Formula & Space group & Method & Result \\
\hline
Sc3As2S & P-3m1, No. 164 & MACE-MPA-0 (machine-learned potential) & E_f -1.56 eV atom⁻¹ \\
Lu2Se3 & P21/m, No. 11 & DFT-r2SCAN & V/N 24.9 Å3/atom \\